| Compound | Space group | Functional | Result |
|---|---|---|---|
| (100)-oriented Ge1 O2 surface | Pbcn | r2SCAN | E_surf 1.25 J/m^2 |
| Ag2 Bi1 Cu4 O8 | I4/mmm | r2SCAN | average volume per atom 14.4 Å3/atom |